Simulation summary

Within WC, an isolated sheet of TiCl3 (ε = +4% along the shortest lattice translation, zero transverse strain) is found to have a net magnetic moment μ of 0.25 μB per atom.